DFT results

| Formula | Symmetry | Case | Theory | Result |
|---|---|---|---|---|
| Al4O12Ti3 | C2/m, monoclinic | - | HSE06 | E_f -3.16 eV per atom |
| OSi3Y | P-3m1, trigonal | temperature: 300 | Boltzmann equation in r2SCAN | mean κ_lat at T = 300 K obtained by solving the phonon Boltzmann equation with r2SCAN force constants 15.17 W/m-K; lattice thermal conductivity along the least conductive direction at 300 K (r2SCAN) 4.87 W/m-K; κ_L,max/κ_L,min (r2SCAN, 300 K) 4.2; mean fractional phonon linewidth ⟨Γ/ω⟩ at T = 300 K from r²SCAN 1.0 %; fractional contribution of intermode tunnelling to κ_ph at T = 300 K from the phonon Boltzmann equation in r2SCAN 1.68 % |
| In3N4Zn | P-43m, cubic | - | r2SCAN+rVV10 | bulk modulus K 141 GPa |
| marcasite-type RuTe2 | - | temperature: 900, bands: hse06, carriers: electrons, doping: 19 | strained cells' stresses (r2SCAN) | AMSET input longitudinal modulus 216 GPa |
| OsReTaTi | R-3m, rhombohedral | - | r2SCAN | ρ 16.27 g/cm³; decomposition energy (negative if stable) 29 meV per atom; E_coh 7.63 eV per atom; density of states at the Fermi level 0.18 per eV per atom |
| ordered PtSn0.5Si0.5Se | R3, rhombohedral | temperature: 900, bands: hse06, doping: 19 | Boltzmann transport at a constant relaxation time (r2SCAN's bands fitted to HSE06's, with spin-orbit coupling) | n-type Seebeck coefficient S (10¹⁹ cm⁻³, 900 K, CRTA) -554 uV/K; electron inertial (conductivity) effective mass at 900 K for n = 10¹⁹ cm⁻³ 1.56 m_0; Fermi surface complexity factor at an electron concentration of 10¹⁹ cm⁻³ and 900 K 2.2; n-type PF_max (900 K, τ = 10 fs) 55.3 μW/(cm K²); doping-optimised n-type power factor along the most favourable axis at 900 K for a 10 fs scattering time 57.5 μW/(cm K²); ratio of the maximum n-type power factor along the best axis to the worst-axis power factor at the same carrier concentration and 900 K 1.1 |
| GeTi3 | I-4, tetragonal | - | r2SCAN | ρ 5.36 g/cm³; decomposition energy (negative if stable) 16 meV per atom; E_coh 4.97 eV per atom; density of states at the Fermi level 0.82 per eV per atom |
| Mg2N5TaTiW | P6_3mc, hexagonal | - | r2SCAN | ρ 8.89 g/cm³; decomposition energy (negative if stable) 75 meV per atom; E_coh 6.09 eV per atom; density of states at the Fermi level 0.15 per eV per atom |
| Mg6NiO8 | Fm-3m, cubic | - | r2SCAN+U | ρ 3.82 g/cm³; decomposition energy (negative if stable) -15 meV per atom |
| HfTi2O | Cmmm | (100) surface | r2SCAN | E_surf 2.01 J m-2 |
| Al2MnSb2Te | P3m1, trigonal | - | r2SCAN+rVV10 | net spin moment 0.00 Bohr magnetons per atom |
| Ag2Br4Cl4Na4Pb | I4/mmm, tetragonal | - | r2SCAN+rVV10 | computed smallest direct band-gap energy E_g,dir 2.03 eV |
| K2NaAu2 | P42/mnm | - | r2SCAN | average volume per atom 31.5 Å3/atom |
| RbNaNb2Se4 | P-3m1 | - | HSE06 with spin-orbit coupling where it matters, at 300 K | HSE06 electron DOS mass 3.80 m_0 |
| ordered K0.5Na0.5NiO2 | P1, triclinic | - | HSE06 | computed bandgap energy 3.14 eV |
| Mg3H4O | R-3m | - | r2SCAN+rVV10 | phonon MFP at 50% of cumulative κ_L at 300 K from the Boltzmann transport equation with r2SCAN 25.5 nm; isotope-pure κ_ph at T = 300 K, averaged over directions (BTE, r2SCAN) 19.11 W/m-K; relative weight of four-phonon processes in the scattering of heat-conducting phonons at 300 K (r2SCAN Boltzmann transport) 6.0 % |